Simulation summary

revTPSS run on V2Al3 (space group C2/m), -1% uniaxial strain along [001] finished: density of states N(E) averaged over approximately EF ± 0.2 eV = 0.380 states/eV per atom
r²SCAN run on YTi2N3 (space group P-3m1) finished: density of states N(E) averaged over approximately EF ± 0.2 eV = 0.338 states/eV per atom
vdW-DF2 run on InScCu4 (space group F-43m, #216) finished: density of states N(E) averaged over approximately EF ± 0.2 eV = 0.119 states/eV per atom
r²SCAN run on Zn4S3Se (space group I4/mmm, #139) finished: density of states N(E) averaged over approximately EF ± 0.2 eV = 0.164 states/eV per atom
WC run on Au2AgCuIn2 (space group P-4m2, #115) finished: density of states N(E) averaged over approximately EF ± 0.2 eV = 0.377 states/eV per atom
LDA run on TiZn2Al (space group P4/mmm, #123) finished: density of states N(E) averaged over approximately EF ± 0.2 eV = 0.387 states/eV per atom, average Fermi velocity = 5.065 10⁵ m/s
LDA+SOC run on Ru3Rh2Pt (space group P3m1) finished: density of states N(E) averaged over approximately EF ± 0.2 eV = 1.136 states/eV per atom
LDA run on palladium monosilicide (PdSi) (space group Pm-3m, #221) finished: density of states N(E) averaged over approximately EF ± 0.2 eV = 0.332 states/eV per atom, average Fermi velocity = 9.372 10⁵ m/s
PBEsol run on Ru2Cu2Co (space group Immm, #71) finished: density of states N(E) averaged over approximately EF ± 0.2 eV = 1.173 states/eV per atom, DOS spin polarization near EF = -11.65 %, Hill-averaged shear modulus GH = 95.76 GPa, isotropic Young's modulus in the Voigt–Reuss–Hill (VRH) scheme = 252.8 GPa, maximum spin magnetic moment on a single atom = 0.739 μB, Poisson's ratio (Voigt–Reuss–Hill average) = 0.320
LDA run on ScNbW4 (space group F-43m, #216) finished: density of states N(E) averaged over approximately EF ± 0.2 eV = 0.403 states/eV per atom
LAK run on Mo3Cr (space group Pm-3n, #223) finished: density of states N(E) averaged over approximately EF ± 0.2 eV = 0.516 states/eV per atom
PBEsol run on CdPbSb2 (space group I-42d), on the lattice of CdSnSb2 finished: density of states N(E) averaged over approximately EF ± 0.2 eV = 0.111 states/eV per atom
r²SCAN run on Ti2N2Se (space group P-3m1, #164), on the lattice of Hf2N2Se finished: density of states N(E) averaged over approximately EF ± 0.2 eV = 0.200 states/eV per atom
PBEsol run on titanium arsenide (TiAs) (space group P-6m2, #187) finished: density of states N(E) averaged over approximately EF ± 0.2 eV = 0.707 states/eV per atom, average Fermi velocity = 2.654 10⁵ m/s, DOS spin polarization near EF = -14.97 %, maximum spin magnetic moment on a single atom = 0.523 μB
AM05 run on YSc3 (space group P6_3/mmc, #194) finished: density of states N(E) averaged over approximately EF ± 0.2 eV = 1.973 states/eV per atom
r²SCAN run on TaPt5 (space group C2/m, #12), -3% biaxial strain in the (001) plane finished: density of states N(E) averaged over approximately EF ± 0.2 eV = 0.567 states/eV per atom, strain energy per atom = 31.11 meV per atom, mean in-plane normal stress in the tension-positive convention = -10.82 GPa